Calculated properties

When a single O atom on pristine freestanding graphene (at the transition state for passing through) is calculated with r²SCAN+rVV10 (remark: bonds of the sheet break open), the largest harmonic wavenumber from the guest-only partial Hessian (sheet frozen) is 1544 cm⁻¹, the harmonic wavenumber ν̃ of the 2nd highest guest mode (rigid membrane) is 447 cm⁻¹ and the harmonic wavenumber of the guest with the sheet held still (3rd highest mode, negative if imaginary) is -460 cm-1. We ran HSE06-D3//r²SCAN+rVV10 on Ta(NMe2)5 adsorbed on bare Si(100), with buckled dimers (p(2×2)) (coverage 0.85 per nm², reacted: split into TaC6H18N3 (on Si) and 2 × C2H6N (on Si), 2 Ta-N bonds opened) (remark: the same calculation in r2SCAN+rVV10 missed its lab check; other products may be lower) and found that its reactive adsorption energy from the gas (negative if exothermic) is -4.10 eV.